DFT results

chalcopyrite cadmium silicon diarsenide, scandium atom occupying a cadmium lattice site (Sc_Cd), 1 in every 8 substituted / r2SCAN meta-GGA / substitution energy -0.56 eV
Pt2Al3 [P-3m1], Mo substituting for Pt, 1 in 18 / HSEsol / N(E) within ~0.4 eV of E_F 0.232 states/eV per atom
bcc vanadium metal, magnesium at a substitutional site (Mg_V), 1 in every 32 substituted / r2SCAN meta-GGA / lattice parameter along the a axis 2.995 Å / average nearest-neighbor distance at the 8-coordinate dopant site 2.710 Å / per-atom volume change ΔV/V_0 1.277 %
tetragonal CaRh2GeP [I4mm] / DFT (PBEsol) / V/N 16.4 Å³/atom
RuTlOCl4, selenium atom occupying a chlorine lattice site (Se_Cl) in a sheet, 1 in every 16 substituted / HISS (remark: doubtful) / work function Φ 7.29 eV
tetragonal Nb-Ni-Cu compound Nb6NiCu [I4/mmm] / SevenNet-l3i5 (machine-learned potential) (remark: doubtful: it relaxed to a cell whose proportions differ from the given one's by over 8%) / lowest Γ-point phonon frequency excluding acoustic modes (imaginary reported as negative) -48.85 1/cm
rhombohedral Cd2InSbO6 [R3], neutral antimony on the cadmium site (Sb_Cd) (6-fold site), 30-atom supercell, referenced to the pure elements / r2SCAN meta-GGA / formation enthalpy 1.84 eV
orthorhombic neptunium diantimonide [Cmce] / SevenNet-l3i5 (machine-learned potential) / V/N 27.2 Å³/atom
trigonal Hf3ZrS5Te3 [P3m1], neutral interstitial sulfur (S_i), 48-atom supercell, referenced to the pure elements / rev-vdW-DF2 (remark: doubtful: it includes the strain energy of another functional's geometry) / formation enthalpy 1.07 eV
Rb2AuBi [Cmcm], Mn substituting for Au, 1 in 8 / r2SCAN meta-GGA / cell spin magnetic moment 4 μB / largest single-site spin moment (m_max) 4.169 μB
trigonal Y-Sc-Ru-Bi compound Y3Sc3RuBi2 [P31m], cadmium atom occupying a bismuth lattice site (Cd_Bi), 1 in every 6 substituted / DFT (PBEsol) (remark: doubtful: the average over energy may be far from the value at the Fermi level itself, and can even change the other way) / N(E) within ~0.4 eV of E_F 0.992 states/eV per atom
monoclinic Co-Ni-Ag compound Co5NiAg2 [Cm], neutral silver vacancy (V_Ag) (next to 2 Ag and 11 Co), 24-atom supercell, referenced to the pure elements / HSE06 hybrid DFT (remark: doubtful: it includes the strain energy of another functional's geometry) / formation enthalpy -0.06 eV
tetragonal Y-Pd-Cu compound Y5PdCu4 [P4/mmm] / HSE06 hybrid DFT / theoretical band gap E_g 0.00 eV
tetragonal Sc-Ti-Zn compound Sc2TiZn3 [P4/mmm], (110) face, 6.9 Å thick layer / r2SCAN meta-GGA / surface formation energy 1.55 J m⁻²
hexagonal Au-Sn-Bi compound Au2SnBi [P-6m2], (11-20) face, 6.7 Å thick layer / r2SCAN meta-GGA / average distance from each atom to its closest neighbor 2.819 Å / distance between the top and bottom atomic planes of the slab 4.745 Å / minimum atomic pair distance r_min 2.764 Å
orthorhombic PbZn2CdSSe3 [Pmm2] / PET-OMAD-S (machine-learned potential) / V/N 26.3 Å³/atom
monoclinic Sn3GeSi2 [Cm], neutral tin on the germanium site (Sn_Ge) (next to 1 Si and 3 Sn), periodic cell with 36 atoms / r2SCAN meta-GGA / mean outward relaxation of the nearest neighbours around the defect 0.132 Å / largest host-atom relaxation distance 0.135 Å
tetragonal Ti-Al compound TiAl2 [I41/amd], molybdenum atom occupying an aluminum lattice site (Mo_Al) (next to 8 Al and 4 Ti), 1 in every 16 substituted / HSE06 hybrid DFT / N(E) within ~0.4 eV of E_F 0.362 states/eV per atom
tetragonal tantalum vanadium oxide (Ta2VO6) [P42/mnm] / HSE06 hybrid DFT (remark: not the ground state) / largest single-site spin moment (m_max) 2.537 μB
CoPt2Ni4, (100) film, about 8 Å thick (on the ordered crystal's own axes) / PBEsol+DMFT / maximum long-time d-shell magnetic moment in the paramagnetic phase 1.664 μB / instantaneous d-shell moment (maximum over sites) 1.929 μB / quasiparticle mass enhancement 1/Z 3.622
LaPtInGa2 [P4/nmm], (100) surface, 8.8 Å film / DFT (PBEsol) / surface formation energy 1.12 J m⁻²
monoclinic BiSbSeTe2 [Cm] / rev-vdW-DF2 / theoretical band gap E_g 0.26 eV
monoclinic NaNiSO4F [C2/c], calcium atom occupying a sodium lattice site (Ca_Na), 1 in every 4 substituted / HLE16 (remark: not the ground state) / cell spin magnetic moment 7 μB / largest single-site spin moment (m_max) 1.491 μB
Pt2SSe [P-4m2], neutral Pt vacancy, 32-atom cell / r2SCAN meta-GGA / mean outward relaxation of the nearest neighbours around the defect -0.005 Å / largest host-atom relaxation distance 0.171 Å
hafnium niobium telluride (Hf2NbTe6), neutral tellurium vacancy (V_Te) (next to 1 Hf and 2 Nb) in a sheet, periodic cell with 27 atoms / HSE06 hybrid DFT / N(E) within ~0.4 eV of E_F 0.282 states/eV per atom
Sb2Se2Te [R3m], P substituting for Sb (next to 3 Se and 3 Te), 1 in 14 / r²SCAN+D3(BJ) / substitution energy 0.82 eV
cubic magnesium methanide [Fm-3m], rhodium atom occupying a magnesium lattice site (Rh_Mg), 2.5% Rh doping / DFT (PBEsol) (remark: doubtful: the cell's symmetry or starting geometry may have kept it from a lower structure) / cell spin magnetic moment 3 μB / largest single-site spin moment (m_max) 0.989 μB
Sr2Pd4P3 [I-4m2] / WC / N(E) within ~0.4 eV of E_F 0.444 states/eV per atom
hexagonal lanthanum carbide (LaC8) [P6/mmm], (10-11) face, 6.3 Å thick layer / HISS+SOC (remark: doubtful: it includes the strain energy of another functional's geometry) / surface formation energy 1.49 J m⁻²
orthorhombic Ti-Cu-Ni compound TiCu2Ni3 [Imm2] / HSE06 hybrid DFT / incompressibility 175 GPa
orthorhombic scandium bismuth oxide (ScBiO3) [Pnma], (001) face, 11.1 Å thick layer / r2SCAN meta-GGA / VBM depth below vacuum 5.10 eV
tetragonal Sr-Sc-Pt-Zn compound SrScPt2Zn [I-4m2], (100) face, 10.4 Å thick layer / HSE12s / N(E) within ~0.2 eV of E_F 0.340 states/eV per atom